First-principles data

| Compound | Symmetry | System | Method | Remark | E_vac − E_CBM [eV] |
|---|---|---|---|---|---|
| CdZnTe2 | Pmc21 | (110) surface, 7.7 Å film | PBEsol+D3(BJ) | - | 3.82 |
| Ca2LuSbO6 | R-3 | (11-20) surface plane, 8.6 Å film | DFT-HSE06 | - | 2.85 |
| ScNbCo2Sb2 | Pmn21 | (010) surface plane, 8.4 Å film | DFT-PBEsol | - | 4.27 |
| LiZnPO4 | I-4 | (100) surface plane, 11.8 Å film | SCAN | - | 3.62 |
| SnPO3F | P21/c | sheet, 2 layers | DFT-HSE06 | - | 2.41 |
| Hg2Zn3Se2Te3 | R3m | (11-20) surface, 8.6 Å film | DFT-HSE06 | - | 4.00 |
| BaCaCdPAs | Cmc21 | (100) surface plane, 8.7 Å film | HSEsol | - | 2.74 |
| CsGaH4 | Pnma | (100) surface plane, 4.9 Å film | vdW-DF-cx | - | 0.73 |
| LaBS3 | P21/m | (100) surface, 10.0 Å film | DFT-PBEsol | - | 4.18 |
| NaAg2AsO4 | I-42m | (100) surface plane, 12.3 Å film | DFT-HSE06 | - | 4.79 |
| PbMn2I6 | C2/m | sheet, 2 layers | MS0 | - | 3.56 |
| AuSbS2 | P-1 | (010) surface plane, 11.6 Å film | HSE12 | - | 4.18 |
| Rb2NbO3F | I4mm | (100) surface plane, 8.0 Å film | DFT-HSE06 | - | 0.83 |
| InSbSSe2 | P3m1 | two-dimensional crystal, 1 layer | HSE06+D3(BJ) | doubtful | 4.32 |
| Fr2TlAlF6 | Fm-3m | (110) surface plane, 6.4 Å film | r²SCAN+D3(BJ) | - | 1.42 |
| Ag2GeS3 | Imm2 | (100) surface plane, 7.6 Å film | DFT (LDA) | - | 4.55 |
| RbAuSeS2 | C2/c | (010) surface plane, 12.4 Å film | sX-LDA | - | 2.81 |
| Mo2STe3 | - | sheet | DFT-PBEsol | doubtful | 4.12 |
| CuAsO2 | - | neutral oxygen-site vacancy in a sheet, 32-atom cell | DFT (LDA) | doubtful | 3.05 |
| ordered GeS0.25Se0.75 | P21/m | two-dimensional crystal, 3 layers | sX-LDA | - | 3.71 |
| ordered Hg0.5Zn0.5S | - | thin film exposing the (11-20) face, about 8 Å thick (on the ordered crystal's own axes), with Se for the outermost S | DFT-PBEsol | - | 4.34 |
| TiCl2 | - | Zr substituting for Ti in a sheet, 1 in 12 | DFT (LDA) | - | 3.51 |
| Sr2MgRhO6 | I4/m | (100) surface plane, 5.5 Å film | DFT-PBEsol | not the ground state | 5.69 |
| HgPb2Br4 | C2/m | (001) surface plane, 7.2 Å film | DFT-PBEsol | - | 4.65 |